baddeleyite (zirconia), Ba-for-Zr substitution, charge -1, spin 1/2, about C1 symmetry, nucleus: Zr with 7 O at 2.05 to 2.23 Å, 2.19 Å from the atom with the most spin by r2SCAN on HSE06 geometries (remark: this charge is never the stable one) -> ⁹¹Zr nuclear quadrupole coupling constant (NQCC) 21.9 MHz, local spin population from Voronoi analysis -0.007 electrons
ordered Hf₀.₅Zr₀.₅O₂ (space group Pc), Ta–O defect pair (Ta_Hf–Oᵢ), polar orthorhombic phase, Hf and Zr in alternate (001) planes, charge -2, spin 1/2, about C1 symmetry, nucleus: Zr with 7 O at 2.03 to 2.30 Å, 3.42 Å from the atom with the most spin by DD-PBE0 on HSE06 geometries (remark: not checked against measurements) -> ⁹¹Zr nuclear quadrupole coupling constant (NQCC) 33.3 MHz